{"formula": "Ir2CoNiAl4", "sg": "No. 123", "xc": "MACE-MPA-0 (machine-learned potential)", "bulk elastic modulus [GPa]": 214}
{"formula": "SrNa2S2", "sg": "P-3m1", "xc": "GGA-PBEsol", "ε(0)": 9}
{"formula": "NaLi2Rh3S6", "sg": "No. 148", "xc": "r²SCAN", "E_form [eV per atom]": -1.0}
{"formula": "trilithium tantalate", "sg": "No. 113", "xc": "GGA-PBEsol", "density ρ [g/cc]": 5.801, "mean nearest-neighbour (NN) spacing [Å]": 1.913, "unit cell dimension a [Å]": 4.973, "cell parameter along the c axis [Å]": 6.151}
{"formula": "ordered ZnS0.5Se0.25Te0.25", "sg": "No. 6", "case": "-1.6% biaxial strain in the (001) plane", "xc": "r²SCAN", "volume [Å^3/atom]": 22}
{"formula": "Rb4HClBr2", "sg": "No. 10", "xc": "PET-OMAD-S (machine-learned potential)", "remark": "without LO-TO splitting", "highest Γ-point phonon frequency [cm-1]": 467}
{"formula": "BaBi2HfO6", "sg": "No. 146", "case": "on the lattice of SrBi2HfO6", "xc": "r²SCAN", "median optical excitation energy [eV]": 6.720}
{"formula": "InGaAs2", "sg": "Cmmm", "xc": "HSE", "computed band gap [eV]": 0.0, "lab value": "Ga0.5In0.5As (alloy): band gap 0.8 eV (polycrystal, 100 K, direct, n = 5e16 to 2.5e18 cm-3, photoconductivity)"}
{"formula": "WRu2Ni3Al4", "sg": "P4mm", "case": "+1% uniaxial strain along [110]", "xc": "r²SCAN", "unit cell dimension a [Å]": 2.946, "cell parameter along the c axis [Å]": 14.71, "density ρ [g/cc]": 8.719, "mean nearest-neighbour (NN) spacing [Å]": 2.517, "shortest Ni–X distance (X in the first shell) [Å]": 2.465, "longest Ni–neighbour distance in the first coordination sphere [Å]": 2.946}
{"formula": "Ti2Co3NiAl10", "sg": "Amm2", "case": "-1.6% uniaxial strain along [010]", "xc": "EAM (force field)", "remark": "doubtful: it relaxed to a cell whose proportions differ from the given one's by over 8%", "strain energy per atom [meV atom⁻¹]": 1.336, "stress along the uniaxial loading direction (positive for tension) [GPa]": -1.780}
{"formula": "Ga4Al3SbAs6", "sg": "No. 160", "xc": "HSE", "E_form [eV per atom]": -0.5}
{"formula": "Sr3SnTe4", "sg": "No. 25", "case": "-1% uniaxial strain along [001]", "xc": "r²SCAN", "strain energy per atom [meV atom⁻¹]": 0.496, "stress along the uniaxial loading direction (positive for tension) [GPa]": -0.415}